Computed values

r²SCAN+rVV10 gives the reaction Ru(dmbd)(CO)3 → Ru(dmbd)(CO)2* + CO (Ru(dmbd)(CO)3 = tricarbonyl(2,3-dimethylbutadiene)ruthenium) on hydroxylated monoclinic HfO2(-111), with 2.3 terminal OH and 2.3 bridging OH per nm² (1.31 nm² cell) a Ru–O separation at the saddle point for the bond that forms of 2.69 Å, a d_TS(Ru–C) of the bond cleaved in the reaction of 2.79 Å, a lower limit of the transition-state imaginary frequency of 116 cm^-1 and a zero-point correction to the TS energy referenced to the separated reactants of -0.03 eV.